First-principles data

When the magnesium niobium oxide MgNb₆O₁₆ (P1) is calculated with DFT (r2SCAN), the G-modulus is 52 GPa and the tensile modulus is 135 GPa.
When AgGaGe₂P₄ (I4̄2m) is calculated with DFT (r2SCAN), the G-modulus is 47 GPa and the tensile modulus is 118 GPa.